Compound  Space group  Functional  Remark  Conduction-band effective mass [m_0]
Ac2CaO4  I4/mmm, tetragonal  DFT-r2SCAN  -  0.52
AlIn4Sb3P2  Cm, monoclinic  DFT-r2SCAN  -  0.05
SrInClBr2  P21/m  DFT-PBEsol  -  0.95
AlZnAsO  Pca21, orthorhombic  DFT-PBEsol  -  0.11
Sr5AsP7  Cm, monoclinic  DFT-r2SCAN  -  0.44
ZnHg2Cd2Te5  R3m, rhombohedral  HSEsol  -  0.05
Rb2LaBiTe3S  Pm  DFT-HSE06  doubtful  0.30
RbLiTa2O6  Pmm2  TASK  -  0.51
Al4P2AsSb  Pmm2, orthorhombic  HISS  -  0.27
Rb2NaIrO6  Fm-3m  mBJ  -  1.88
ZnSiGeO5  C2/c  AK13  -  0.42
InTlF2  Imma, orthorhombic  r2SCAN+rVV10  -  0.35
NbTaSrCaBa2O9  P3m1, trigonal  r2SCAN+D3(BJ)  -  0.95
Cs2NaTaTe4  I-42m  DFT-PBEsol  -  0.66
ZnMg4Te5  R3m, rhombohedral  r2SCAN+D4  -  0.19
Lu2MgGeO6  R-3, rhombohedral  DFT-r2SCAN  -  0.39
CsH2As  C2, monoclinic  TASK  -  0.62
GaCsTe2  P42/m, tetragonal  DFT (LDA)  -  0.48
Zn2Cd3MgSe6  P3m1, trigonal  DFT-PBEsol  -  0.09
KRb2CsH4  Cmmm, orthorhombic  DFT (LDA)  -  0.40
CuIrGeS4  Imma  DFT-r2SCAN  -  0.43
AuSr2LiO4  P4/mmm, tetragonal  DFT-r2SCAN  -  1.01
AgNa2RbS2  Pnnm, orthorhombic  DFT-HSE06  -  0.46
Ga2Sc2LaN5  R-3m, rhombohedral  DFT-PBEsol  -  0.43